A Ta-on-Hf substitution complexed with a Zr-on-Hf substitution (Ta<sub>Hf</sub>–Zr<sub>Hf</sub>) in ferroelectric orthorhombic hafnia (q = 0, S = 1/2, approximately C1 symmetry) was studied in PBEsol on HSE06 geometries (remark: the electron may be partly the host's own), where its net unpaired spin on all hafnium atoms combined equals 0.10 electrons, its net unpaired spin on all oxygen atoms combined equals 0.26 electrons, its net unpaired spin on all tantalum atoms combined equals 0.58 electrons and its net unpaired spin on all zirconium atoms combined equals 0.05 electrons.